Computed values

Task: estimate the r2SCAN+rVV10 result for initially bare monoclinic ZrO2(-111), after adsorbing 6.8 HF per nm² (1.33 nm² cell) (remark: a rebuilt layer, which a real surface needn't reach; from a provisional projection).
Answer: mean ICOHP of the intact O–Zr back bonds before modification, for surface O bonded to 1 H of the added atoms -3.96 eV and avg. ICOHP (O–Zr back bonds, intact), after modification, surface O bound to 1 added H -2.88 eV